DFT results

Q: What does r²SCAN with HSE06 band edges give for substitutional dysprosium on the tin site in titanium tin oxide (TiSn3O8) in Immm, No. 71 (Wyckoff site 2b, x = 0, y = 0.5, z = 0.5, growth conditions minimizing the defect formation energy) (remark: further charges may be stable)?
A: The formation energy with Fermi level in mid gap is 1.21 eV.

Q: What does r²SCAN with HSE06 band edges give for N on S's site in Ca(SCN)2 in C2/c (in equilibrium with the phases into which the crystal would decompose)?
A: The formation energy with Fermi level in mid gap is 0.93 eV.

Q: What does r²SCAN with HSE06 band edges give for a missing silver atom in silver permanganate in P2_1/c, No. 14 (reservoirs: phases into which the host would decompose)?
A: The formation energy with Fermi level in mid gap is 1.46 eV.

Q: What does r²SCAN with HSE06 band edges give for substitutional fluorine on the oxygen site in gallium aluminum oxide (GaAl3O6) in P-1, No. 2 (Wyckoff position 2i (0.12, 0.83, 0.67), at the chemical potential limit that most favours the defect) (remark: further charges may be stable)?
A: The formation energy with Fermi level in mid gap is 0.32 eV.

Task: estimate the r²SCAN with HSE06 band edges result for F on O's site in La2YRhO6 in P21/c (site 4e at 0.15 0.04 0.26, in the growth that favours it most).
Answer: formation energy with Fermi level in mid gap 1.82 eV

Task: estimate the r²SCAN with HSE06 band edges result for interstitial O in NaZnPO4 in P21/c (in the growth that favours it most).
Answer: formation energy with Fermi level in mid gap 2.80 eV

Task: estimate the r²SCAN with HSE06 band edges result for Cd vacancy in AgCuCdSiS4 in I-4 (in the growth that favours it most) (remark: further charges may be stable).
Answer: formation energy with Fermi level in mid gap 0.89 eV

Q: What does r²SCAN+rVV10 with HSE06 band edges give for Te vacancy in HgCd7Te8 in F-43m (site 16e at 0.87 0.87 0.87, in the growth that favours it most) (remark: further charges may be stable)?
A: The formation energy with Fermi level in mid gap is 1.79 eV.

Task: estimate the r²SCAN with HSE06 band edges result for interstitial H in LaAg3P2S8 in C2/c (in the growth that favours it most).
Answer: formation energy with Fermi level in mid gap 1.64 eV

Task: estimate the r²SCAN with HSE06 band edges result for a missing sulfur atom in Al5As3S3 in Pmm2, No. 25 (2h site at (0.5, 0.34, 0.27), under the most favorable growth conditions for the defect).
Answer: formation energy with Fermi level in mid gap 1.92 eV

Task: estimate the r²SCAN with HSE06 band edges result for As on In's site in bixbyite In2O3 in Ia-3 (site 8a at 0 0 0, in the growth that favours it most) (remark: further charges may be stable).
Answer: formation energy with Fermi level in mid gap -1.33 eV

Task: estimate the r²SCAN+rVV10 with HSE06 band edges result for a missing selenium atom in Ge2As2Se5 in P-3m1, No. 164 (2d site at (1/3, 2/3, 0.41), at the chemical potential limit minimizing the defect formation energy) (remark: further charges may be stable; By its imaginary polar vibration the perfect crystal would distort at 0 K, and these numbers are for the undistorted form).
Answer: formation energy with Fermi level in mid gap 0.54 eV